Computed values

| Formula | Case | Method | Remark | Result |
|---|---|---|---|---|
| amorphous In-Ga-Zn oxide (In:Ga:Zn = 4:1:1) | Zn atom (bonded to 3 O; to 4 O without the defect; 1.71 Å from the defect) at an O vacancy holding one H (charge -1; as H on metal; the missing O was bonded to 1 In and 2 Ga; nearest metals Zn at 1.7 Å, In at 1.8 Å, In at 2.3 Å, In at 2.4 Å and Ga at 3.5 Å) | r2SCAN meta-GGA | not checked against measurements; a learned potential made the glass; metals trap two of the electrons, and in HSE06 such forms are almost never as stable as charge +1; without the cell's charged background, about 0.2 eV higher per unit of positive charge; with the core hole its sign may differ | initial-state ΔBE(Zn 1s) vs. the Zn mean in the defect-free film 0.97 eV; initial-state zinc 1s core-electron binding energy minus that of the same atom without the defect 0.75 eV |
| the gas-phase dissociation MoCp2(OH)⁺ → MoCp2 + OH⁺ | - | ωB97M-V//ωB97X-D3(BJ) | not checked against measurements | dissociation energy at 0 K 10.48 eV |